DFT results

fergusonite terbium niobate(110), TbO termination above O | r²SCAN | outward relaxation of surface O atoms relative to the slab center 0.16 Å | outward relaxation of surface Tb atoms relative to the slab center -0.30 Å
CaRhSn2 in Cmcm, (100) surface, ending in CaRhSn2 over CaRhSn2 | r²SCAN | outward relaxation of surface Ca atoms relative to the slab center 0.01 Å | outward relaxation of surface Rh atoms relative to the slab center -0.19 Å | outward relaxation of surface Sn atoms relative to the slab center 0.10 Å
GeMoO4 in I41md, (110) surface, ending in half a plane of O over half a plane of O and GeMo | r²SCAN | outward relaxation of surface O atoms relative to the slab center 0.27 Å
orthorhombic Ca<sub>2</sub>BN<sub>2</sub>F(001) in Pnma, #62, Ca termination above N | r²SCAN | outward relaxation of surface Ca atoms relative to the slab center -0.18 Å